Calculated properties

Bi2Mn2Ca (P-3m1), neutral vacant Mn site, 30-atom simulation cell, with respect to the elemental phases
functional: MACE-MPA-0 (machine-learned potential)
defect formation energy: -0.55 eV

PtFe2Mn (I4/mmm)
functional: HSE12s
remark: not the ground state
computed band-gap energy: 0.00 eV